First-principles data

We ran r2SCAN+rVV10 on the point defect V_Ba^0 in orthorhombic barium zinc arsenide (Ba2ZnAs2) (space group Ibam) and found that its vacancy-induced change in total magnetic moment is 0.00 μB.
When orthorhombic praseodymium aluminum silicide (Pr4Al3Si) (space group Pmm2) is calculated with DFT (r2SCAN), the modulus of rigidity is 33 GPa and the elastic modulus is 83 GPa.
When monoclinic Ga5As3Te3 (space group Cm) is calculated with r2SCAN+rVV10, the Wulff shape elongation is 1.04.
When Heusler ScCu2Ga is calculated with DFT (PBEsol), the density ρ is 7.09 g/cm³, the energy relative to competing phases is 8 meV atom⁻¹ and the density of states at the Fermi level is 0.34 per eV per atom.
We ran DFT (r2SCAN) on Mg4VO5 (space group R-3m) and found that its density ρ is 4.04 g/cm³, its energy relative to competing phases is 7 meV atom⁻¹ and its E_coh is 5.40 eV atom⁻¹.
When a (22-1) slab of monoclinic hafnium tantalum silicide (HfTa11Si24) (space group C2) is calculated with DFT (r2SCAN), the surface energy per unit area is 2.3 J/m2.
We ran DFT (r2SCAN) on Hf6N5H (space group C2/m) (no spin) and found that its calculated Eg is 0.0 eV.
When YZn11 (space group I41/amd) is calculated with DFT (r2SCAN), the modulus of rigidity is 54 GPa and the elastic modulus is 136 GPa.